Simulation summary

formula; case; theory; remark; O K-edge absorption onset at a cross section of 0.25 Mb [eV]; absorption-weighted mean photon energy ⟨E⟩ at the O K edge from 528 to 548 eV [eV]; O K-edge XANES peak energy (peak 1 of 3) [eV]; O K-edge photoabsorption peak location (no. 2 of 3) [eV]; position of the 3rd of 3 oxygen K-edge X-ray absorption peaks [eV]
amorphous Ga-Zn mixed oxide with a molar Ga-to-Zn ratio of 1:1; O atom (neighbours Ga at 1.85 Å (which has 4 O), Ga at 1.94 Å (5 O), Ga at 2.01 Å (5 O)), quenched, defect-free, sample ID 2, 1 eV broadening applied, energy calibrant: measured ZnO peak; r2SCAN with half a core hole; "such values missed their lab check; a learned potential made the glass"; 532.51; 539.18; 534.3; 537.0; 541.5